DFT results

r2SCAN+rVV10 predicts that the etch step (*O)2Si(OH)2 + H2O(g) + NH3(g) → (*O)Si(OH)3 + *OH + NH3(g) (H2O breaking the Si-O back bond, with NH3 as the proton's relay; once the site has reacted with 1 H2O) on (101) surface of α-cristobalite SiO2 with a single-silanol density of 4.9 nm⁻² (1.63 nm² cell) (remark: this method missed its lab check on barriers; a higher saddle may lie on the way; the saddle covers only a later part of the step; the saddle covers only part of the step) has a reverse barrier (from the adsorbed products) of 0.42 eV. rev-vdW-DF2//r2SCAN+rVV10 predicts that the etch step (*Si)2SiCl2 + F2(g) → (*Si)SiCl2F + *SiF (F2 breaking the Si-Si back bond; once the site has reacted with 1 Cl2) on Si(111) terminated with one Cl per outermost Si atom (1.15 nm² cell) (remark: r2SCAN+rVV10 missed its lab check on barriers; a lower path may exist; a structure isn't fully relaxed; an adsorbed atom starts beneath the surface; includes the strain of a crowded layer; other bonds change too) has a reverse barrier of 7.48 eV.